Compound & Space group & Case & Functional & Work function φ [eV] \\
\hline
Zr2TaFe & P4mm & (110) surface, 10.9 Å film & HSE06 hybrid DFT & 4.08 \\
V2Al3 & - & film, in (100) orientation,, slab thickness ca. 9 Å, Miller indices {310} in the underlying cubic lattice, In substitution at the outermost Al positions & MS0 & 4.05 \\
SrScPt2Zn & I-4m2 & (100) surface, 6.3 Å film & HSE06 hybrid DFT & 3.46 \\
tetragonal CrIr2Zn (110) surface & P4/mmm, no. 123 & film 3.8 angstroms in thickness & r2SCAN meta-GGA & 4.96 \\
hexagonal TaIrCo (10-10) surface & P63/mmc, no. 194 & film 14.6 angstroms in thickness & HISS+SOC & 3.49 \\
Ni5GeAs2 & Immm & (001) surface, 5.6 Å film & r2SCAN meta-GGA & 5.14 \\
trigonal ordered Ba0.5Sr0.5 (10-10) surface & P-3m1, no. 164 & film 7.4 angstroms in thickness & HSE06 hybrid DFT & 2.34 \\
tetragonal Cu2SiSe4 (101) surface & I-42m, no. 121 & film 18.9 angstroms in thickness & DFT (PBEsol) & 5.41 \\